Within r2SCAN+rVV10, LiCu4Zn8 [I4/mmm] is found to have a formation energy per atom of -0.12 eV/atom.
HfTaC [Pnma] was studied in r2SCAN, where its formation energy per atom equals -0.68 eV/atom.
Within r2SCAN, NiCu3 [Pm-3m] is found to have a formation energy per atom of 0.03 eV/atom.
Within r2SCAN+U, Cu2FeO4 [Imma] is found to have a formation energy per atom of -0.96 eV/atom.
Within r2SCAN+rVV10, AuSi [Cmcm] is found to have a formation energy per atom of 0.04 eV/atom.
NpTi₂O₆ [C2/m] was studied in r2SCAN+U, where its formation energy per atom equals -3.48 eV/atom.
SrP₃ [C2/m] was studied in r2SCAN, where its formation energy per atom equals -0.78 eV/atom.
Within r2SCAN, Nb₂MoGaC₂ [P6₃/mmc] is found to have a formation energy per atom of -0.35 eV/atom.
Within r2SCAN, Sc₄Pd₂In₅ [Pbam] is found to have a formation energy per atom of -0.64 eV/atom.
Ba₂Rh₂Pb [C2/c] was studied in r2SCAN, where its formation energy per atom equals -0.41 eV/atom.
LuTiSb [I4/mmm] was studied in r2SCAN, where its formation energy per atom equals -0.79 eV/atom.
Ta7S12 [Pnnm] was studied in r2SCAN+rVV10, where its formation energy per atom equals -1.25 eV/atom.
kesterite AgCuZnSnS₄ was studied in r2SCAN+rVV10, where its formation energy per atom equals -0.52 eV/atom.
Zr₅TiN₆ [C2/m] was studied in PBEsol, where its formation energy per atom equals -1.90 eV/atom.
ordered Zn₂Hf₀.₅Ti₂.₅O₈ [Cm] was studied in r2SCANh, where its formation energy per atom equals -2.84 eV/atom.
TiCu3Zn [Cmcm] was studied in r2SCAN+rVV10, where its formation energy per atom equals -0.13 eV/atom.